Q: What does DFT (PBE) give for BaSr2TiMoO8 [R3m, no. 160] (remark: doubtful)?
A: The hole mass (harmonic mean over directions) is 1.567 m_e.

Q: What does PBE+D3(BJ) give for a two-dimensional structure of MoSeTe [R3m, no. 160] (1 ML)?
A: The hole mass (harmonic mean over directions) is 0.876 m_e.

Q: What does DFT (PBEsol) give for SiCO4 [C222_1, no. 20]?
A: The hole mass (harmonic mean over directions) is 1.930 m_e.

Q: What does DFT (PBE) give for Sc3In2GaN6 [C2, no. 5] (remark: doubtful)?
A: The hole mass (harmonic mean over directions) is 0.816 m_e.

Task: estimate the DFT (PBE) result for V3NbO10 [Amm2, no. 38] (remark: doubtful).
Answer: hole mass (harmonic mean over directions) 2.013 m_e

Task: estimate the RPBE result for Ba6N2BiSb [P-6m2, no. 187].
Answer: hole mass (harmonic mean over directions) 0.180 m_e and energy of mixing from Ba3NSb and Ba3NBi in the P63/mmc structure 0.943 meV/atom

Q: What does DFT (PBEsol) give for MgCdZn2Si2O8 [C2, no. 5] (remark: doubtful)?
A: The hole mass (harmonic mean over directions) is 2.805 m_e.

Task: estimate the DFT (PBEsol) result for Nb4Co4SnPb3 [P-43m] (remark: doubtful).
Answer: hole mass (harmonic mean over directions) 1.262 m_e

Task: estimate the optB86b-vdW result for a two-dimensional structure of rucklidgeite (PbBi2Te4) (1 ML).
Answer: hole mass (harmonic mean over directions) 0.275 m_e

Q: What does WC give for a two-dimensional structure of Ge2SSe [P2_1/m, no. 11] (3-layer-thick film) (remark: doubtful)?
A: The hole mass (harmonic mean over directions) is 0.730 m_e.

Task: estimate the DFT (r2SCAN) result for a sheet of CdGeBr2Cl4 (remark: doubtful).
Answer: hole mass (harmonic mean over directions) 6.063 m_e

Q: What does DFT (PBEsol) give for YGaO3 [R32, no. 155] (remark: doubtful)?
A: The hole mass (harmonic mean over directions) is 1.990 m_e.